formula & space group & case & theory & remark & electron effective mass [m_e] \\
\hline
ordered Mg$_{0.5}$Zn$_{0.5}$O & R-3m, rhombohedral & uniaxial [0001] strain of +1.2% & DFT (LDA) & - & 0.26 \\
NaBiS2 & Cccm & - & r²SCAN+D3(BJ) & doubtful & 0.20 \\
In5AlP3As3 & P3m1 & - & PBE+D3(BJ) & - & 0.03 \\
ScGaN2 & P3m1 & on the lattice of ScAlN2 & DFT (PBE) & - & 0.22 \\
ZnSnO2 & P4mm & - & PBE+D3(BJ) & doubtful & 0.32 \\
BaScO$_2$I & Cmcm, orthorhombic & - & DFT (PBEsol) & - & 0.51 \\
Pb$_3$Zr$_2$HfO$_9$ & Pm, monoclinic & - & DFT (PBEsol) & doubtful & 0.33 \\
BaCdF$_2$Cl$_2$ & R-3m, rhombohedral & - & BLYP & - & 0.72 \\